With transition-state theory on RPBE//r²SCAN+rVV10, we obtain for the etch step (*Si)2GeF2 + HF(g) → (*Si)GeF3 + *SiH (HF breaking the Ge-Si back bond; once the site has reacted with 1 F2; Ge in place of the reacting Si atom) on mono-F-terminated Si(100)-(2×1) (one F bonded to each dimer atom) (1.18 nm^2 surface supercell) (remark: r2SCAN+rVV10 missed its lab check on barriers) a log10 of the rate per empty site in s⁻¹ for gas-phase reactant at 1 Torr crossing the barrier at 25 °C of -25.3, a log10 of the rate per empty site in s⁻¹ for gas-phase reactant at 1 Torr crossing the barrier at 250 °C of -13.2 and a log10 of the rate per empty site in s⁻¹ for gas-phase reactant at 1 Torr crossing the barrier at 600 °C of -6.7.
With transition-state theory on RPBE//r²SCAN+rVV10, we obtain for the reaction SiHCl3(g) → SiCl3* + H* (dissociative adsorption) at neighbouring atoms of two dimers in one row (bare Ge and bare Ge) on clean Ge(001)-2×1 (2.56 nm² cell) (remark: r2SCAN+rVV10 missed its lab check on barriers) a base-10 logarithm of the per-site rate (s⁻¹, per free site) of barrier crossing from the gas at 1 Torr and 300 °C of -5.7, a base-10 logarithm of the per-site rate (s⁻¹, per free site) of barrier crossing from the gas at 1 Torr and 400 °C of -4.6 and a base-10 logarithm of the per-site rate (s⁻¹, per free site) of barrier crossing from the gas at 1 Torr and 500 °C of -3.9.
Calculations on the etch step *ZrF4 + HF(g) → *ZrF4-F + H (on 1 O) (HF splitting its H-F bond) on fluorinated monoclinic ZrO2(-111), with 18.0 F per nm² (at a site with one Zr that starts bonded to O at 1.97, O at 1.99, O at 2.24, F at 2.02, F at 2.07, F at 2.16 and F at 2.36 Å, 1.33 nm² cell) with transition-state theory on r²SCAN+rVV10 (remark: not checked against measurements; the surface is metastable, as it has a lower form) yield a log10 reaction rate (s⁻¹ per free site, from gas, 1 Torr, 250 °C) of -1.6, a log10 reaction rate (s⁻¹ per free site, from gas, 1 Torr, 600 °C) of -0.1, a log10(k/s⁻¹) for barrier crossing from the adsorbed state at 25 °C of -6.6, a log10(k/s⁻¹) for barrier crossing from the adsorbed state at 250 °C of 1.7 and a log10(k/s⁻¹) for barrier crossing from the adsorbed state at 600 °C of 6.1.
Calculations on the etch step (*CH2)(*O)2SiF + H(g) → (*O)2SiF• + *CH3 (H• breaking the Si-C back bond, from the C side; CH2 in place of one of the site's O neighbours) on hydroxylated α-cristobalite SiO₂(101) with 4.9 single silanols per nm² (1.63 nm^2 surface supercell) with transition-state theory on RPBE//r²SCAN+rVV10 (remark: r2SCAN+rVV10 missed its lab check on barriers; semilocal DFT tends to lower or remove radicals' barriers) yield a log10 of the rate per empty site in s⁻¹ for gas-phase reactant at 1 Torr crossing the barrier at 25 °C of -17.6, a log10 of the rate per empty site in s⁻¹ for gas-phase reactant at 1 Torr crossing the barrier at 250 °C of -7.9 and a log10 of the rate per empty site in s⁻¹ for gas-phase reactant at 1 Torr crossing the barrier at 600 °C of -2.7.
Calculations on the reaction SiH3CH3(g) → SiH2CH3* + H* (dissociative adsorption) at the two atoms of one dimer (bare Si and bare Si) on clean Si(001)-2x1, one subsurface Ge just under the site (periodic surface cell, 2.36 nm²) with transition-state theory on RPBE//r²SCAN+rVV10 (remark: r2SCAN+rVV10 missed its lab check on barriers) yield a base-10 logarithm of the per-site rate (s⁻¹, per free site) of barrier crossing from the gas at 1 Torr and 400 °C of -0.8, a base-10 logarithm of the per-site rate (s⁻¹, per free site) of barrier crossing from the gas at 1 Torr and 600 °C of -0.1, a base-10 logarithm of the per-site rate (s⁻¹, per free site) of barrier crossing from the gas at 1 Torr and 800 °C of 0.3 and a base-10 logarithm of the per-site rate (s⁻¹, per free site) of barrier crossing from the gas at 1 Torr and 1000 °C of 0.7.
Calculations on the reaction SiH2Cl2(g) → SiHCl2* + H* (dissociative adsorption) at the two atoms of one dimer (bare Si and bare Si) on clean Si0.25Ge0.75(001)-2×1 (2.51 nm² cell) with transition-state theory on HSE06-D3(BJ)//r²SCAN+rVV10 (remark: r2SCAN+rVV10 missed its lab check on barriers; one random arrangement of the alloy) yield a base-10 logarithm of the per-site rate (s⁻¹, per free site) of barrier crossing from the gas at 1 Torr and 300 °C of 3.8, a base-10 logarithm of the per-site rate (s⁻¹, per free site) of barrier crossing from the gas at 1 Torr and 400 °C of 3.4, a base-10 logarithm of the per-site rate (s⁻¹, per free site) of barrier crossing from the gas at 1 Torr and 500 °C of 3.2, a log10(k/s⁻¹) from the adsorbed state at 300 °C of 10.1, a log10(k/s⁻¹) from the adsorbed state at 400 °C of 10.4 and a log10(k/s⁻¹) from the adsorbed state at 500 °C of 10.6.
With transition-state theory on HSE06-D3(BJ)//r²SCAN+rVV10, we obtain for the reaction O-GaCl2* + H2O → O-GaCl(OH)* + HCl (co-reactant's ligand exchange; following O-H* + GaCl3 → O-GaCl2* + HCl; the grafted Ga is bonded to one O and one OH of the surface) on InGaZnO₄ (amorphous, OH coverage 6.9 nm⁻²) (slab area 1.16 nm² per cell) (remark: r2SCAN+rVV10 missed its lab check on barriers; one patch of a glass that a learned potential made; the barrier may be largely the molecule's release from another site; the products lie above the transition state) a log10 reaction rate (s⁻¹ per free site, from the gas, 1 Torr, 100 °C) of -1.6, a log10 reaction rate (s⁻¹ per free site, from the gas, 1 Torr, 200 °C) of -0.8, a log10 reaction rate (s⁻¹ per free site, from the gas, 1 Torr, 300 °C) of -0.2, a log10 reaction rate (s⁻¹ per free site, from the gas, 1 Torr, 400 °C) of 0.2, a log10(k/s⁻¹) from the adsorbed state at 100 °C of -0.9 and a log10(k/s⁻¹) from the adsorbed state at 200 °C of 2.2.
With transition-state theory on ωB97M-V//r²SCAN+rVV10 with a CCSD(T) cluster correction, we obtain for the reaction CH3(g) + H* → CH4(g) (abstraction by a radical) at a surface C atom on H-covered diamond(111) (periodic surface cell, 0.88 nm²) (remark: r2SCAN+rVV10 missed its lab check on barriers) a base-10 logarithm of the per-site rate (s⁻¹, per free site) of barrier crossing from the gas at 1 Torr and 700 °C of 1.6, a base-10 logarithm of the per-site rate (s⁻¹, per free site) of barrier crossing from the gas at 1 Torr and 900 °C of 2.1 and a base-10 logarithm of the per-site rate (s⁻¹, per free site) of barrier crossing from the gas at 1 Torr and 1100 °C of 2.4.
With transition-state theory on HSE06-D3(BJ)//r²SCAN+rVV10, we obtain for the etch step (*C)3SiH + H(g) → (*C)2SiH2 + *C• (H• breaking the Si-C back bond, from the Si side) on 4H-SiC(0001), with one H on each top Si atom (0.98 nm² cell) (remark: this method missed its lab check on barriers; a lower path may exist; on the hexagonally stacked one of this polytype's two terraces; semilocal DFT tends to lower or remove radicals' barriers) a log10 reaction rate (s⁻¹ per free site, from gas, 1 Torr, 25 °C) of -7.5, a log10 reaction rate (s⁻¹ per free site, from gas, 1 Torr, 250 °C) of -2.2 and a log10 reaction rate (s⁻¹ per free site, from gas, 1 Torr, 600 °C) of 0.6.
With transition-state theory on r²SCAN+rVV10, we obtain for the etch step *Al + *OH + HF(g) → *Al-F + H2O(g) (HF turning OH into H2O) on AlN(101̄0) surface with one OH on every surface Al atom and one H on every surface N atom (supercell cross-section 0.93 nm²) (remark: not checked against measurements; the surface is metastable, as it has a lower form) a log10 reaction rate (s⁻¹ per free site, from gas, 1 Torr, 600 °C) of 4.7, a log10(k/s⁻¹) for barrier crossing from the adsorbed state at 25 °C of 7.8, a log10(k/s⁻¹) for barrier crossing from the adsorbed state at 250 °C of 9.7 and a log10(k/s⁻¹) for barrier crossing from the adsorbed state at 600 °C of 10.7.
With transition-state theory on rev-vdW-DF2//r²SCAN+rVV10, we obtain for the ligand transfer F* + GeCl4 → Cl* + GeFCl3, which hands Cl to a top Al atom (originally bonded to 5 F) on α-AlF3(01-12) at its fivefold site (1.92 nm² cell) (remark: r2SCAN+rVV10 missed its lab check on barriers; a lower path may exist; the products lie above the transition state) a log10 of the rate per empty site in s⁻¹ for gas-phase reactant at 1 Torr crossing the barrier at 150 °C of 0.2, a log10 of the rate per empty site in s⁻¹ for gas-phase reactant at 1 Torr crossing the barrier at 250 °C of 0.2, a log10 of the rate per empty site in s⁻¹ for gas-phase reactant at 1 Torr crossing the barrier at 350 °C of 0.3, a log10(k/s⁻¹) from the adsorbed state at 150 °C of 6.2, a log10(k/s⁻¹) from the adsorbed state at 250 °C of 7.3 and a log10(k/s⁻¹) from the adsorbed state at 350 °C of 8.0.
With transition-state theory on r²SCAN+rVV10, we obtain for the ligand transfer F* + SiCl4 → Cl* + SiFCl3, which hands Cl to a top In atom (originally bonded to 3 O and 3 F) on fluorinated (111) facet of bixbyite In₂O₃ carrying 3.4 F per square nanometre (1.78 nm^2 surface supercell) (remark: this method missed its lab check on barriers) a log10 of the rate per empty site in s⁻¹ for gas-phase reactant at 1 Torr crossing the barrier at 150 °C of -3.2, a log10 of the rate per empty site in s⁻¹ for gas-phase reactant at 1 Torr crossing the barrier at 250 °C of -2.4, a log10 of the rate per empty site in s⁻¹ for gas-phase reactant at 1 Torr crossing the barrier at 350 °C of -1.9, a log10(k/s⁻¹) from the adsorbed state at 150 °C of 2.4, a log10(k/s⁻¹) from the adsorbed state at 250 °C of 4.2 and a log10(k/s⁻¹) from the adsorbed state at 350 °C of 5.3.